1. VSnS4 (space group P3m1): DFT-PBEsol maximum atom-resolved spin moment 1.044 Bohr magnetons
2. rhombohedral Ni3SO6 (space group R3, No. 146), antiferromagnetic order between adjacent (10-10) planes: optB88-vdW maximum atom-resolved spin moment 1.428 Bohr magnetons